First-principles data

## Sn₃Ge₂SiN₈ (R3m)
HSE results
remark: without LO-TO splitting
top zone-centre optical mode: 825 1/cm

## RuMn (R3̄m)
PET-OMat-S (machine-learned potential) results
remark: not the ground state; without LO-TO splitting
top zone-centre optical mode: 246 1/cm